Simulation summary

When ordered Hf$_{0.5}$Zr$_{0.5}$O$_{2}$ in No. 88 is calculated with PBE, the E − E(C2/m) is -34.14 meV/atom.